DFT results

Co diffusion along the [1-100] symmetric tilt boundary with a (11-23) boundary plane in hcp Ru | r²SCAN (remark: this method missed its lab check) | migration barrier of the pair of substitutional Co and a vacancy on Ru sites (along [1-100]): 1.20 eV | migration barrier of the pair of substitutional Co and a vacancy on Ru sites (along [11-2-2]): 1.20 eV | migration barrier of the Co interstitial or interstitialcy (along [1-100]): 0.59 eV